First-principles data

1. SiH2Cl2 adsorbed on Ru/Si-terminated CsCl-type RuSi(110) precovered with 2.1 tmm per nm², 0.97 nm² cell, tmm: trimethylenemethane: r2SCAN+rVV10//rev-vdW-DF2 (remark: the same calculation in rev-vdW-DF2 missed its lab check on clean surfaces; the surface itself rearranges; the layer rearranges into a higher form than its reference, and a lower one may exist; an adsorbed state may be short-lived; it may split as it lands) adsorption energy (negative if bound) -1.43 eV, change in adsorption energy from the clean surface (positive if weaker) 0.47 eV
2. InCl3 adsorbate on a bare m-HfO2(-111) slab, molecularly adsorbed at 0.76 per nm²: RPBE-D3//r2SCAN+rVV10 (remark: not checked against measurements; counts from the monomer, though the vapour can be largely dimers) adsorption energy (negative if bound) -2.25 eV
3. acetylacetone (enol) adsorbed on GaAs(100)-(2×2), ending in As-S pairs, molecularly adsorbed at 0.78 per nm²: HSE06-D3//r2SCAN+rVV10 (remark: not checked against measurements) adsorption energy (negative if bound) -0.89 eV
4. CH3CH2I* on I-precovered Rh(111), 5.0 I nm⁻², surface cell area 1.01 nm²: r2SCAN+rVV10//rev-vdW-DF2 (remark: the same calculation in rev-vdW-DF2 missed its lab check on clean surfaces; the slab's lower magnetic state isn't used) adsorption energy (negative if bound) -0.73 eV, change in adsorption energy from the clean surface (positive if weaker) 0.84 eV
5. O2 on fluorinated hexagonal La2O3(0001) exposing 15.0 F per 100 Å², molecularly adsorbed at 0.83 per nm²: RPBE-D3//r2SCAN+rVV10 (remark: not checked against measurements; one of several forms of this termination; the surface is metastable, as it has a lower form) adsorption energy (negative if bound) -0.05 eV
6. CH3CH(CH3)NCHCH3 on the Al/Cu-terminated η2-CuAl(001) surface, with a the longest and b the shortest cell axis: r2SCAN+rVV10//rev-vdW-DF2 (remark: the same calculation in rev-vdW-DF2 missed its lab check) adsorption energy (negative if bound) -1.73 eV, formation energy (against CH4(g), NH3(g) and H2(g)) 3.39 eV
7. O3 on pristine rutile-type GeO2(110), molecularly adsorbed at 0.93 per nm²: HSE06-D3//r2SCAN+rVV10 (remark: depends on the slab's thickness) adsorption energy (negative if bound) -0.43 eV
8. SiH2Cl2 adsorbate on tetragonal WSi2(112) (Si termination) precovered with CH3 at 4.8 nm⁻², surface cell area 1.24 nm²: rev-vdW-DF2 (remark: this method missed its lab check on clean surfaces) adsorption energy (negative if bound) -0.26 eV, change in adsorption energy from the clean surface (positive if weaker) 0.12 eV
9. O2* on Cl-precovered Ru(0001), 5.9 Cl nm⁻², surface cell area 1.02 nm²: optB88-vdW//rev-vdW-DF2 (remark: the same calculation in rev-vdW-DF2 missed its lab check on clean surfaces) adsorption energy (negative if bound) -1.88 eV
10. OH adsorbed on Si(111), with one OH on each top Si atom, molecularly adsorbed at 0.87 per nm²: ωB97M-V//r2SCAN+rVV10 (remark: not checked against measurements; an idealized termination; a bond of the surface opens) adsorption energy (negative if bound) -2.64 eV
11. SiMe3(OH) adsorbed on bare monoclinic ZrO2(-111), molecularly adsorbed at 0.75 per nm²: HSE06-D3//r2SCAN+rVV10 (remark: not checked against measurements; at best metastable, as a reacted form is lower in r2SCAN+rVV10) adsorption energy (negative if bound) -1.85 eV
12. HCl adsorbed on Si-terminated NiSi2(111) precovered with 7.8 H per nm², surface cell area 1.15 nm²: RPBE//rev-vdW-DF2 (remark: the same calculation in rev-vdW-DF2 missed its lab check on clean surfaces) adsorption energy (negative if bound) 0.07 eV, change in adsorption energy from the clean surface (positive if weaker) 0.06 eV
13. Zn(C2H5)2* on Ir(111) bearing 2.5 pre-adsorbed N,N′-dimethylacetamidinate (Me-amd) ligands per nm², 1.61 nm² cell, Me-amd: N,N'-dimethylacetamidinate: RPBE//rev-vdW-DF2 (remark: the same calculation in rev-vdW-DF2 missed its lab check on clean surfaces; an adsorbed state may be short-lived) adsorption energy (negative if bound) 1.03 eV
14. Ta(NMe2)5 adsorbed on fluorinated β-Ga2O3(010), with 2.9 terminal F and 8.7 bridging F per nm², molecularly adsorbed at 0.73 per nm²: r2SCAN+rVV10 (remark: not checked against measurements; partly dissociated, with a bond stretched by over 18%; the surface is metastable, as it has a lower form; a bond of the surface opens) adsorption energy (negative if bound) -2.99 eV
15. SiHCl3 on Si-terminated tetragonal MoSi2(112) with 16.9 preadsorbed Si atoms/nm², surface cell area 1.24 nm²: optB88-vdW//rev-vdW-DF2 (remark: the same calculation in rev-vdW-DF2 missed its lab check on clean surfaces; the surface itself rearranges; the layer rearranges into a lower form than its reference; the layer has a lower arrangement that the search missed) adsorption energy (negative if bound) -0.54 eV, change in adsorption energy from the clean surface (positive if weaker) -0.04 eV
16. Al(C2H5)3 adsorbed on Al/Ni-terminated NiAl(110) precovered with 3.0 (EtCp) per nm², 1.64 nm² cell: optB88-vdW//rev-vdW-DF2 (remark: the same calculation in rev-vdW-DF2 missed its lab check on clean surfaces; it may split as it lands) adsorption energy (negative if bound) -1.43 eV
17. HN(CH3)2 adsorbed on Al/Cu-terminated θ-CuAl2(101): optB88-vdW//rev-vdW-DF2 (remark: the same calculation in rev-vdW-DF2 missed its lab check) adsorption energy (negative if bound) -1.16 eV, formation energy (against CH4(g), NH3(g) and H2(g)) 0.72 eV
18. Si2Cl6 on the Si-terminated CoSi2(111) surface with a precoverage of 2.7 EtCp per nm², surface cell area 1.49 nm²: optB88-vdW//rev-vdW-DF2 (remark: the same calculation in rev-vdW-DF2 missed its lab check on clean surfaces) adsorption energy (negative if bound) -0.62 eV
19. SiH3CH3 adsorbed on Si-terminated Mo3Si(110) precovered with 5.9 I per nm², surface cell area 1.35 nm²: r2SCAN+rVV10//rev-vdW-DF2 (remark: the same calculation in rev-vdW-DF2 missed its lab check on clean surfaces) adsorption energy (negative if bound) -0.24 eV
20. trisilylamine adsorbed on α-cristobalite SiO2(101) with 4.9 Si-CH3 per nm², coverage 0.61 per nm², intact: HSE06-D3//r2SCAN+rVV10 (remark: not checked against measurements) adsorption energy (negative if bound) -0.47 eV
21. Zr(NMe2)4 adsorbed on GaN(0001), with OH on three in four of the top Ga atoms and H2O on the rest, coverage 0.95 per nm², intact: r2SCAN+rVV10 (remark: not checked against measurements; the slab has an unscreened polarization field; the surface is metastable, as it has a lower form; at best metastable, as a reacted form is lower in r2SCAN+rVV10) adsorption energy (negative if bound) -1.27 eV
22. CH4 on the bare (11-20) face of 4H-SiC, molecularly adsorbed at 0.93 per nm²: r2SCAN+rVV10 (remark: this method missed its lab check) adsorption energy (negative if bound) -0.22 eV
23. SF6 on the hydroxylated (111) surface of cubic bixbyite In2O3, 3.4 bridging OH nm⁻², molecularly adsorbed at 0.56 per nm²: r2SCAN+rVV10 (remark: not checked against measurements) adsorption energy (negative if bound) -0.41 eV
24. SiHMe3 adsorbed on bare θ-TaN(0001), ending in Ta, molecularly adsorbed at 1.12 per nm²: r2SCAN+rVV10 (remark: this method missed its lab check; the surface is metastable, as it has a lower form; at best metastable, as a reacted form is lower in r2SCAN+rVV10) adsorption energy (negative if bound) -1.01 eV
25. H2 adsorbate on delta-Ni2Si(100) indexed with b < a < c, Ni termination, precovered with SiCl at 5.7 nm⁻², surface cell area 1.05 nm²: rev-vdW-DF2 (remark: this method missed its lab check on clean surfaces) adsorption energy (negative if bound) -0.34 eV, change in adsorption energy from the clean surface (positive if weaker) 0.24 eV
26. Al(N(CH3)2)3 adsorbed on Al-terminated RuAl(100) precovered with 11.2 F per nm², 1.61 nm² cell: r2SCAN+rVV10//rev-vdW-DF2 (remark: the same calculation in rev-vdW-DF2 missed its lab check on clean surfaces; the layer rearranges into a higher form than its reference, and a lower one may exist; the search may have missed a lower arrangement of the layer) adsorption energy (negative if bound) -3.62 eV
27. Ti(CH3)Cl3 adsorbed on Al-terminated Al3Ti(110) precovered with 3.6 CH3CH(CH2)CH3 per nm², 1.4 nm² cell: rev-vdW-DF2 (remark: this method missed its lab check on clean surfaces) adsorption energy (negative if bound) -0.56 eV
28. NiCp(NO) adsorbed on Ni/Si-terminated NiSi(111) precovered with 5.2 Cl per nm², surface cell area 1.16 nm²: optB88-vdW//rev-vdW-DF2 (remark: the same calculation in rev-vdW-DF2 missed its lab check on clean surfaces; the layer rearranges into a higher form than its reference, and a lower one may exist; the search may have missed a lower arrangement of the layer) adsorption energy (negative if bound) -1.88 eV, change in adsorption energy from the clean surface (positive if weaker) 0.98 eV
29. IrF6 adsorbed on Si-terminated IrSi(011) (axes b < a < c) precovered with 7.6 CH3 per nm², surface cell area 1.57 nm²: RPBE//rev-vdW-DF2 (remark: the same calculation in rev-vdW-DF2 missed its lab check on clean surfaces; the layer rearranges into a higher form than its reference, and a lower one may exist) adsorption energy (negative if bound) -0.87 eV
30. BCl3 on fluorinated α-Al2O3(0001) (5.1 terminal and 5.1 bridging F per nm²), molecularly adsorbed at 0.73 per nm²: RPBE-D3//r2SCAN+rVV10 (remark: not checked against measurements; at best metastable, as a reacted form is lower in r2SCAN+rVV10) adsorption energy (negative if bound) -0.17 eV
31. HI adsorbed on Mo(110) precovered with 5.3 I per nm², 1.12 nm² cell: optB88-vdW//rev-vdW-DF2 (remark: the same calculation in rev-vdW-DF2 missed its lab check on clean surfaces) adsorption energy (negative if bound) -0.53 eV
32. SiCl4 on the Si-terminated (111) facet of TiSi2 (C54 structure) after preadsorption of 3.7 CH3CH(CH3)O per nm², surface cell area 1.36 nm²: rev-vdW-DF2 (remark: this method missed its lab check on clean surfaces; the surface itself rearranges) adsorption energy (negative if bound) -0.50 eV, change in adsorption energy from the clean surface (positive if weaker) -0.11 eV